Formula; Space group; Case; Functional; Remark; Uniaxial normal stress (compression negative) [GPa]
kyanite (Al2SiO5); P-1; +3% uniaxial strain along [001], other dimensions held; PBE; -; 9.259
ordered In₀.₅Ga₀.₅Sb₀.₇₅P₀.₂₅; No. 160; under uniaxial strain of +4.5% in the [11-20] direction, other dimensions fixed; r2SCAN+D4; -; 3.752
AlCu; No. 187; -1% [1-100] uniaxial strain; LDA; doubtful; -1.585
LaOs₃Si₂; No. 191; under uniaxial strain of +2% in the [11-20] direction, other dimensions fixed; PBEsol; -; 5.340
Mo3Fe3N; Fd-3m; -3% uniaxial strain along [110]; PBE; "not the ground state; doubtful"; -9.390
ordered GeTe₀.₂₅Se₀.₇₅; No. 160; +3.6% [0001] uniaxial strain; PBEsol; -; 1.393
baddeleyite-type NbNO; No. 14; under uniaxial strain of +3% in the [001] direction, other dimensions fixed; PBE; -; 11.55
MgTiCo₆C₂; No. 123; under uniaxial strain of +2% in the [100] direction, other dimensions fixed; PBEsol; -; 8.377
Li₄CuAsF₃; No. 191; under uniaxial strain of +2.25% in the [0001] direction, other dimensions fixed; PBEsol; doubtful; 2.158
Cd₆Se₅Te; No. 146; under uniaxial strain of +2% in the [0001] direction, other dimensions fixed; LDA; -; 1.724